First-principles data

We ran DFT (PBE) on an atomically thin sheet of HfSTe (two layers, parallel, S over a hollow) and found that its density of states within about 0.2 eV of the Fermi level is 0.315 states/eV per atom.
When an atomically thin sheet of TaS2 (two layers, parallel, S over Ta) is calculated with DFT (PBE), the density of states within about 0.2 eV of the Fermi level is 0.483 states/eV per atom.